Formula, Space group, System, Theory, Remark, Result
Ir2Si(311) surface, Fm-3m, t_film = 11.8 Å, r2SCAN, -, γ_surf 2.48 J/m²
Cs2ZrBr5I, I4mm, "barium incorporated on the cesium sublattice (Ba_{Cs}), 1-in-8 replacement", PBEsol, -, calculated largest energy gap near the Fermi level 2.284 eV; calculated ε(lowest unoccupied) − ε(highest occupied) 0.000 eV
TiRuSi, Pnma, "niobium incorporated on the titanium sublattice (Nb_{Ti}), 1-in-8 replacement", BLYP, doubtful: it includes the strain energy of another functional's geometry, substitutional energy 0.60 eV
Hf5Al, P-62m, -, r2SCAN, -, average volume per atom 21.1 Å³/atom
Ti4VGe3(101) surface, I4/mcm, t_film = 6.6 Å, PET-OMAD-S (machine-learned potential), -, γ_surf 2.00 J/m²
antiperovskite Ni3InN, -, "aluminum incorporated on the indium sublattice (Al_{In}), 1-in-8 replacement", optB88-vdW, -, density of states within about 0.4 eV of the Fermi energy 0.443 states/eV per atom
ScTiIr, -, "(001) surface slab, thickness: approx. 8 Å, indexing: ordered cell, substitution: Y for outermost Sc", r2SCAN, -, magnetization M 0.16 μB/atom
FeCo8Ni3(10-10) surface, P-31m, t_film = 3.7 Å, HSE06, doubtful: it includes the strain energy of another functional's geometry, γ_surf 1.85 J/m²
tiemannite (mercury selenide), -, "phosphorus incorporated on the selenium sublattice (P_{Se}), 1-in-27 replacement", PET-OMAD-S (machine-learned potential), -, substitutional energy 0.98 eV
Cs2PtF4Cl2, I4/mmm, -, HSE06, -, E_f -1.96 eV/atom
Ca2Pt4Ga3Al, P-4m2, -, r2SCAN, -, lattice parameter a 4.113 Å; c-axis length 10.94 Å
CdMg2Zn2O5, C2, -, r2SCAN, -, E_f -2.05 eV/atom
LiCaSb(001) surface, Pnma, t_film = 4.1 Å, PBEsol, -, ⟨d_NN⟩ 2.813 Å; slab thickness d between the centres of the outermost atoms 2.839 Å; shortest interatomic distance d_min 2.718 Å
L12 NbRu3, Pm-3m, "Pt substituting for Ru, 1 in 24", SG4, doubtful: it includes the strain energy of another functional's geometry, substitutional energy -1.15 eV
Sc8CN3S3, R-3m, -, mBEEF, -, density of states within about 0.4 eV of the Fermi energy 0.333 states/eV per atom
Mg2PN3, Cmc21, "Bi substituting for P, 1 in 8", LAK, doubtful: it includes the strain energy of another functional's geometry, substitutional energy 7.51 eV
NiPtBi2O8, P2/m, "zirconium incorporated on the bismuth sublattice (Zr_{Bi}), 1-in-4 replacement", LDA, doubtful: it includes the strain energy of another functional's geometry, substitutional energy -8.01 eV
Ta2NbIr, P4_2/mmc, "neutral niobium monovacancy (V_{Nb}), vs. pure elements, 32 atoms/cell", PET-OMat-S (machine-learned potential), -, defect formation enthalpy ΔH_f 3.01 eV
MgCdTe2, C2/m, "neutral Cd-on-Te antisite (next to 2 Cd and 4 Mg), 48-atom cell, from the pure elements", PBEsol, -, defect formation enthalpy ΔH_f 1.19 eV
Hf2GaC, R3m, "silicon incorporated on the gallium sublattice (Si_{Ga}), 1-in-7 replacement", r2SCAN, -, density of states within about 0.4 eV of the Fermi energy 0.307 states/eV per atom
Ti5Ge3, P6_3/mcm, "copper incorporated on the titanium sublattice (Cu_{Ti}) (15-fold site), 1-in-20 replacement", r2SCAN, -, substitutional energy 1.94 eV
Al4B2As3Sb3, Cm, "Sn substituting for Sb (site 2 of 3), 1 in 9", HSE06, -, calculated ε(lowest unoccupied) − ε(highest occupied) 0.000 eV
Ba4PdCuZn2, P-6m2, -, PBEsol, -, bulk modulus 18 GPa
V2WCr3, Cmmm, -, PBEsol, -, bulk modulus 260 GPa